DFT (PBEsol) run on VWB2 [Amm2], at 10 GPa (remark: without LO-TO splitting) finished: highest zone-center phonon = 764 cm⁻¹